compound & symmetry & case & functional & result & experimental value \\
\hline
NaHoNiWO6 & P21 & at 300 K & r²SCAN+U & a-axis lattice thermal conductivity 4.7 W/(m·K); LTC along the b-axis 4.6 W/(m·K); lattice part of the thermal conductivity along c 3.7 W/(m·K) & - \\
F₆MgSn₂ & P2₁/c & - & r2SCAN & ion-clamped dielectric constant 2.44; lattice contribution to the permittivity ε_latt 3.13; RI 1.56; birefringence magnitude 0.035; R (below E_g) 0.048; electronic polarisability 12.9 Å³ per formula unit & - \\
CdS & P63mc & - & r²SCAN and r²SCAN+rVV10 & static dielectric constant ε_0 8.8 & CdS (wurtzite, P63mc): static permittivity 8.7 (298 K, clamped) \\
Se2S & C2 & - & r²SCAN+rVV10 and r²SCAN & frequency of the strongest Raman-active phonon 331 cm^-1; percentage share of the strongest Raman line in the spectrum's area 29; Raman efficiency (strongest line) 7900 ×10⁻⁹ per cm per sr; total Raman scattering efficiency S 27000 ×10⁻⁹ per cm per sr; average high-frequency dielectric constant ε_∞ 8.18 & - \\